Computed values

Cs2PdPt2S4 (space group Fmmm); r2SCAN+rVV10; theoretical band gap: 1.15 eV
Sr3(BO3)2 (strontium orthoborate) (space group R-3c); DFT (r2SCAN); theoretical band gap: 5.19 eV
CuBe2GaTe4 (space group I-4); HSE06+D3; theoretical band gap: 1.59 eV
BaErCuS3 (space group Cmcm); hybrid DFT (HSE06) (remark: 4f levels left out); theoretical band gap: 2.00 eV